DFT results

Within r²SCAN+rVV10, cubic PoTe (Fm-3m, No. 225) is found to have a ħω_p,a of 11.28 eV, an ωp,b of 11.28 eV, a c-axis plasma frequency of 11.28 eV and a ħω_p (largest principal component) of 11.28 eV.

cubic AgIn (Pm-3m, No. 221) was studied in r²SCAN+rVV10, where its ħω_p,a equals 9.11 eV, its ωp,b equals 9.11 eV, its c-axis plasma frequency equals 9.11 eV and its ħω_p (largest principal component) equals 9.11 eV.

cubic TaZn2 (Fd-3m, No. 227) was studied in r²SCAN+rVV10, where its ħω_p,a equals 4.17 eV, its ωp,b equals 4.17 eV, its c-axis plasma frequency equals 4.17 eV and its ħω_p (largest principal component) equals 4.17 eV.

Within DFT (r2SCAN), monoclinic CsHf2Zr4As3Te6 (C2/m, No. 12) is found to have a ħω_p,a of 3.73 eV, an ωp,b of 3.66 eV, a c-axis plasma frequency of 0.21 eV and a ratio of the second-smallest to the smallest plasma frequency of 12.2.

HgTaS2 (R-3m) was studied in r²SCAN+rVV10, where its ħω_p,a equals 4.69 eV, its ωp,b equals 4.69 eV, its c-axis plasma frequency equals 2.14 eV and its ħω_p (largest principal component) equals 4.69 eV.

orthorhombic Hf2Si3 (Pmmn, No. 59) was studied in r²SCAN+rVV10, where its ħω_p,a equals 4.25 eV, its ωp,b equals 4.53 eV, its c-axis plasma frequency equals 2.93 eV and its ħω_p (largest principal component) equals 4.53 eV.

Within r²SCAN+rVV10, cubic SnBi3 (Im-3m, No. 229) is found to have a ħω_p,a of 8.22 eV, an ωp,b of 8.22 eV, a c-axis plasma frequency of 8.22 eV and a ħω_p (largest principal component) of 8.22 eV.

Within r²SCAN+rVV10, hexagonal Sb2Te (P-3m1, No. 164) is found to have a ħω_p,a of 1.28 eV, an ωp,b of 1.28 eV, a c-axis plasma frequency of 0.66 eV and a ħω_p (largest principal component) of 1.28 eV.

Y4InTe3 (Cmmm) was studied in r²SCAN+rVV10, where its ħω_p,a equals 3.28 eV, its ωp,b equals 3.54 eV, its c-axis plasma frequency equals 3.43 eV and its ħω_p (largest principal component) equals 3.54 eV.

Within DFT (r2SCAN), orthorhombic Ca2NiS (Cmcm, No. 63) is found to have a ħω_p,a of 2.32 eV, an ωp,b of 0.35 eV and a c-axis plasma frequency of 2.82 eV.

Within r²SCAN+rVV10, cubic Sr2AlWO6 (Fm-3m, No. 225) is found to have a ħω_p,a of 2.19 eV, an ωp,b of 2.19 eV, a c-axis plasma frequency of 2.19 eV and a ħω_p (largest principal component) of 2.19 eV.

IrGe2 (Cmce) was studied in r²SCAN+rVV10, where its ħω_p,a equals 3.18 eV, its ωp,b equals 5.76 eV, its c-axis plasma frequency equals 5.78 eV and its ħω_p (largest principal component) equals 5.78 eV.

rhombohedral ordered YTe0.5Se0.5 (R-3m, No. 166) was studied in r²SCAN+rVV10, where its ħω_p,a equals 3.74 eV, its ωp,b equals 3.74 eV, its c-axis plasma frequency equals 2.08 eV and its ħω_p (largest principal component) equals 3.74 eV.

Within r²SCAN+rVV10, rhombohedral ZnGaAl2 (R-3m, No. 166) is found to have a ħω_p,a of 9.40 eV, an ωp,b of 9.40 eV, a c-axis plasma frequency of 9.30 eV and a ħω_p (largest principal component) of 9.40 eV.

orthorhombic Ag3CdIn4 (Amm2, No. 38) was studied in r²SCAN+rVV10, where its ħω_p,a equals 7.33 eV, its ωp,b equals 7.50 eV, its c-axis plasma frequency equals 5.79 eV and its ħω_p (largest principal component) equals 7.50 eV.

Within r²SCAN+rVV10, trigonal Sn2Sb (P-3m1, No. 164) is found to have a ħω_p,a of 8.64 eV, an ωp,b of 8.64 eV, a c-axis plasma frequency of 9.33 eV and a ħω_p (largest principal component) of 9.33 eV.

In4Ga3Al (I4/mmm) was studied in r²SCAN+rVV10, where its ħω_p,a equals 10.25 eV, its ωp,b equals 10.25 eV, its c-axis plasma frequency equals 10.05 eV and its ħω_p (largest principal component) equals 10.25 eV.

Within DFT (r2SCAN), tetragonal YTe2 (P4/nmm, No. 129) is found to have a ħω_p,a of 6.02 eV, an ωp,b of 6.02 eV and a c-axis plasma frequency of 0.26 eV.

orthorhombic Th2Te3 (Pnma, No. 62) was studied in r²SCAN+rVV10, where its ħω_p,a equals 0.94 eV, its ωp,b equals 1.50 eV, its c-axis plasma frequency equals 0.93 eV and its ħω_p (largest principal component) equals 1.50 eV.

Within DFT (r2SCAN), trigonal KHf2Zr6As4Te8 (P-3m1, No. 164) is found to have a ħω_p,a of 3.68 eV, an ωp,b of 3.68 eV, a c-axis plasma frequency of 0.24 eV and a ratio of the second-smallest to the smallest plasma frequency of 12.3.

KTa2RuTe3 (P21/m) was studied in DFT (r2SCAN), where its ħω_p,a equals 0.36 eV, its ωp,b equals 2.60 eV, its c-axis plasma frequency equals 0.32 eV and its ωp,max/ωp,mid (r2SCAN) equals 6.4.

trigonal ordered TaGe0.25Si1.75 (P3212, No. 153) was studied in DFT (r2SCAN), where its ħω_p,a equals 2.88 eV, its ωp,b equals 2.88 eV and its c-axis plasma frequency equals 3.88 eV.

Lu3Se2S2 (Cmmm) was studied in r²SCAN+rVV10, where its ħω_p,a equals 3.41 eV, its ωp,b equals 4.18 eV, its c-axis plasma frequency equals 4.30 eV and its ħω_p (largest principal component) equals 4.30 eV.

orthorhombic SrTaS3 (Pnma, No. 62) was studied in DFT (r2SCAN), where its ħω_p,a equals 0.47 eV, its ωp,b equals 3.04 eV and its c-axis plasma frequency equals 0.23 eV.